DFT results

r2SCAN+U predicts that CuCdPdO4 (space group Imma, No. 74) has an average Cu Bader charge of 1.22 e, an average Cd Bader charge of 1.28 e, an average Pd Bader charge of 1.50 e and an average O Bader charge of -1.00 e.